With r2SCAN+rVV10 with HSE06 band edges, we obtain for a trigonal Ta2C(10-10)/orthorhombic BiVO4(010) Schottky contact (remark: this method failed a lab check: a barrier's change between two metals on one substrate) an electron barrier of 0.296 eV and a hole barrier of 3.25 eV.
With r2SCAN+rVV10 with HSE06 band edges, we obtain for a cubic RuAl(100)/tetragonal CaO2(001) Schottky contact (remark: this method failed a lab check: a barrier's change between two metals on one substrate) an electron barrier of 3.79 eV and a hole barrier of 1.32 eV.
With r2SCAN+rVV10 with HSE06 band edges, we obtain for antimonene monolayer on a Pd(111) electrode (remark: the sheet didn't stay whole; this method failed a lab check: a barrier's change between two contacts, against spectra) an electron barrier of 1.01 eV and a hole barrier of 0.461 eV.
Calculations on a monoclinic NbTe2(20-1)/tetragonal MgF2(101) Schottky contact with r2SCAN+rVV10 with HSE06 band edges (remark: this method failed a lab check: a barrier's change between two metals on one substrate) yield an electron barrier of 4.08 eV and a hole barrier of 5.55 eV.
Calculations on P21/c Co2Al9(101) on R-3m SmSI(0001) with r2SCAN+rVV10 with HSE06 band edges (remark: this method failed a lab check: a barrier's change between two metals on one substrate; 4f levels left out) yield an electron barrier of 0.423 eV and a hole barrier of 2.75 eV.
With r2SCAN with HSE06 band edges, we obtain for BAs(110) covered by Na (remark: this method failed a lab check: a barrier's change between two contacts on one III–V crystal; this method failed a lab check: a barrier's change between two nitrides or other such compounds on Si or Ge) an electron barrier of 1.29 eV and a hole barrier of 0.475 eV.
Calculations on Rh(111) on top of X1 oxyorthosilicate-type La2SiO5(−101) with r2SCAN+rVV10 with HSE06 band edges yield an electron barrier of 3.21 eV.
With r2SCAN+rVV10 with HSE06 band edges, we obtain for a fcc Pd(100)/tetragonal BaHfN2(001) Schottky contact (remark: this method failed a lab check: a barrier's change between two metals on one substrate) an electron barrier of 1.12 eV and a hole barrier of 1.02 eV.